DFT results

Crystal & Symmetry & Theory & Result \\
\hline
Ir$_{4}$Si$_{5}$ & P2$_{1}$/m, #11 & rev-vdW-DF2 & d$_{min}$(Ir-Ir) 2.863 Å; shortest Ir-Si interatomic distance 2.309 Å; d$_{min}$(Si-Si) 2.617 Å \\
Σ25 (710)[001] symmetric tilt grain boundary in fcc Ir & - & r²SCAN & smallest distance between two Ir atoms 2.36 Å \\